DFT results

r2SCAN gives the (10-10) facet of FeCoSi in P-3m1 a surface energy of 2.31 J/m2.
r2SCAN predicts that the (2 2 1) facet of SrSmGa3O7 in Cmm2 has a surface energy of 1.14 J/m2.
r2SCAN predicts that the (0 1 0) facet of LaAuO3 in Pbcm has a surface energy of 0.93 J/m2.
r2SCAN gives the (2 1 0) facet of Ca6PbO8 in Fm-3m a surface energy of 1.19 J/m2.
r²SCAN+rVV10 gives the (0 2 1) facet of GaSb15Br48 in Cm a surface energy of 0.18 J/m2.
r²SCAN+U+rVV10 gives the (001) surface of Ag2MgO4 in I41/amd a surface energy of 0.85 J/m2.
r2SCAN gives the (1 0 0) facet of TaO2 in P2_1/c a surface energy of 1.41 J/m2.
r2SCAN predicts that the (110) surface of Mo2RhB2 in Pnnm has a surface energy of 2.90 J/m2.
r2SCAN gives the (1 0 0) facet of Mo9NiSi6 in I-42m (spin-unpolarized) a surface energy of 2.52 J/m2.
LDA gives the (1 1 0) facet of BaAuSn3 in I4mm a surface energy of 0.71 J/m2.
r2SCAN predicts that the (211) surface of La16Si11Sb in P-4 has a surface energy of 0.96 J/m2.
r2SCAN gives the (1 0 2) facet of stannite-type CuZn2GaSe4 a surface energy of 0.45 J/m2.
r2SCAN predicts that the (1 0 0) facet of La3HgN in Pm-3m has a surface energy of 0.76 J/m2.
r2SCAN gives the (2 1 1) facet of Ta4GeB in P4/mcc a surface energy of 2.88 J/m2.
r²SCAN+rVV10 gives the (021) surface of As4S5 in P21/m a surface energy of 0.20 J/m2.
r²SCAN+rVV10 gives the (1 3 0) facet of Zr4PbC2 in Cmcm a surface energy of 1.69 J/m2.